ZrVP (Pnma)
functional: r2SCAN
density: 6.27 g/cm^3
signed distance to the hull of all other phases (positive above): -120 meV atom⁻¹
cohesive energy E_c: 5.80 eV atom⁻¹
DOS at E_F: 0.44 per eV per atom

SrZnB2O5 (C2)
functional: Boltzmann equation in r2SCAN
off-diagonal share of κ_lat at room temperature with the r2SCAN meta-GGA: 8.61 %
ratio of maximum to minimum directional lattice thermal conductivity at room temperature from the Boltzmann transport equation with the r2SCAN functional: 2.02
lowest directional κ_L at room temperature (r2SCAN, phonon BTE): 2.05 W m⁻¹ K⁻¹
mean relative phonon linewidth at room temperature (r2SCAN): 3.7 %
κ_l,avg (300 K, phonon BTE, r2SCAN): 2.95 W m⁻¹ K⁻¹

tetragonal Al₃AgP₂Te₂ (P-4m2)
functional: r2SCAN
theoretical direct band gap: 1.10 eV

monoclinic V₂Cu₂CaO₈ (P2₁/c)
functional: r2SCAN+U
r2SCAN+U BTE phonon MFP at 50% thermal conductivity accumulation at room temperature: 16.7 nm
four-phonon contribution to the total scattering rate of heat-carrying phonons at room temperature (BTE, r2SCAN+U): 16.5 %

rhombohedral Co₈NbHf₂Sc (R3m), (0001) surface, no spin
functional: PBEsol
E_surf: 2.60 J/m²

TiMn2B4 (Immm)
functional: r2SCAN
ΔH_f: -0.72 eV atom⁻¹

monoclinic Al₃ZnSr₂ (Cm)
functional: linear response in r2SCAN
electron-phonon coupling constant: 0.32

Cd3ZnS4 (Pmn21)
functional: r2SCAN+rVV10
density: 4.69 g/cm^3
signed distance to the hull of all other phases (positive above): 4 meV atom⁻¹
cohesive energy E_c: 3.08 eV atom⁻¹